{"formula": "Cu3Pt (L12) at Pt richness 0.9", "xc": "GGA-PBE", "mean surface energy [J/m²]": 1.48, "mean surface stress [N/m]": 1.62}
{"formula": "AgMg (B₂) structure at a richness in magnesium of 0", "xc": "Quantum ESPRESSO (PBE, unrelaxed)", "mean surface energy [J/m²]": 0.832, "share of {100} facets [%]": 6.41, "share of the leading facets [%]": 93.6}